First-principles data

| compound | space group | system | functional | remark | result |
|---|---|---|---|---|---|
| LiNbRhIn | F4̄3m | - | r2SCAN | - | harmonic mean of the directional hole effective masses 0.299 m_e |
| MgHgTe₂ | I4̄2d | 2 GPa | PBEsol | without LO-TO splitting | highest optical phonon frequency at Γ 273 cm-1 |
| Hg3Zn2Se5 | R3m | - | PBEsol | - | compression modulus 55 GPa |
| monoclinic InSe | C2/m | +1.12% shear strain between [010] and [100] | rev-vdW-DF2 | - | E(ε) − E(0) 0.240 meV per atom; shear stress 0.250 GPa |